Computed values

1. α-cristobalite SiO2(101) with 4.9 single silanols per nm², reaction La-O-H* + AlMe3 → La-O-AlMe2* + CH4 (next cycle's ligand exchange; following O-H* + LaCp3 → O-La(C5H5)2* + CpH and then O-La(C5H5)2* + H2O → O-La(C5H5)(OH)* + CpH and then O-La(C5H5)(OH)* + H2O → O-La(OH)2* + CpH; the grafted La is bonded to two O and two OH of the surface), 1.63 nm² cell: r²SCAN+rVV10 (remark: the starting surface has a lower form) length of the newly formed Al–O bond in the product 1.69 Å
2. hydroxyl-covered α-Al$_2$O$_3$(0001) surface bearing 15.3 bridging OH groups nm⁻², reaction O-AlMe(OiPr)* + H2O2 → O-Al(OMe)(OiPr)* + H2O (oxidant's insertion; following O-H* + AlMe2(OiPr) → O-AlMe(OiPr)* + CH4; the grafted Al is bonded to one O and one OH of the surface), cell cross-section 1.37 nm² parallel to the surface: r²SCAN+rVV10 Al-O bond length of the newly formed bond in the product 1.72 Å, C-O bond length of the newly formed bond in the product 1.39 Å